Computed values

Q: What does optB88-vdW//rev-vdW-DF2 give for MoF2 on Mo(110) with 6.2 preadsorbed O atoms per nm² (1.12 nm² surface supercell) (remark: the same calculation in rev-vdW-DF2 missed its lab check on clean surfaces; the layer rearranges into a higher form than its reference, and a lower one may exist)?
A: The formation energy relative to Mo(s), HF(g) and H2(g) is -1.14 eV and the ΔE_ads relative to the clean surface (positive = weaker adsorption) is 1.04 eV.

Q: What does r²SCAN+rVV10//rev-vdW-DF2 give for CCHCHCHC(C)CHC on Ru(0001) with 3.9 preadsorbed O atoms per nm² (1.02 nm² surface supercell) (remark: the same calculation in rev-vdW-DF2 missed its lab check on clean surfaces)?
A: The formation energy (reference species: CH4(g), H2(g)) is 9.39 eV and the ΔE_ads relative to the clean surface (positive = weaker adsorption) is 1.08 eV.

Q: What does DFT (r2SCAN) give for chlorine interstitial (Cl_i) in amorphous InGaZnO4 (at a site where it rests at charge -1 as a chloride ion, with Cl bonded to Zn at 2.35 Å, Ga at 2.58 Å, In at 2.93 Å, In at 2.98 Å, Fermi level at the conduction band minimum, against ½Cl2) (remark: a learned potential made the glass; not checked against measurements; one site in one model)?
A: The defect formation energy, q = -1 is -0.39 eV.

Task: estimate the rev-vdW-DF2 result for CCHC on Rh(111) with 7.9 preadsorbed O atoms per nm² (1.01 nm² surface supercell) (remark: this method missed its lab check on clean surfaces; the layer rearranges into a higher form than its reference, and a lower one may exist; the search may have missed a lower arrangement of the layer).
Answer: formation energy (reference species: CH4(g), H2(g)) 5.61 eV and ΔE_ads relative to the clean surface (positive = weaker adsorption) 1.75 eV